Simulation summary

Bi2Ge3S3Te3 in R3m by r2SCAN+SOC (remark: doubtful: it includes the strain energy of another functional's geometry) → ΔEf -0.08 eV per atom